DFT results

CaO₆SrTi₂ (100) (space group I4̄2m, #121), film thickness 10.8 Å; TPSS; electron affinity 3.6 eV
O₇Sr₂V₂ (110) (space group C2/m, #12), film thickness 11.8 Å; DFT (PBEsol); surface energy 0.5 J/m²
AgGaZn₂ (space group R3m, #160); DFT (PBEsol); lattice constant a 2.902 Å; lattice constant c 25.60 Å; density 8.229 g/cm³; mean distance to the nearest neighbour 2.710 Å; shortest distance between two atoms 2.707 Å
AlCo₂Si₂ (space group P3̄m1, #164), Sb_Co defect, substituted fraction x = 1/12; DFT (PBEsol); density of states within about 0.4 eV of the Fermi level 0.284 states/eV per atom